DFT results

At the r2SCAN level, ZrSi2 (Cmcm, no. 63) shows an elastic compliance S11 at 0 K of 5.01 1/TPa, an elastic compliance S22 at 0 K of 6.50 1/TPa, an elastic compliance S33 at 0 K of 3.99 1/TPa, an elastic compliance S12 at 0 K of -1.69 1/TPa, an elastic compliance S13 at 0 K of -1.07 1/TPa and an elastic compliance S23 at 0 K of -0.99 1/TPa.